Calculated properties

Q: What does MS1 give for In2H2I3Br (space group No. 42)?
A: The calculated band-gap energy is 1.74 eV.

Task: estimate the HSE06 hybrid DFT result for KSnH (space group Ama2) (-2% biaxial strain in the (001) plane).
Answer: calculated band-gap energy 0.90 eV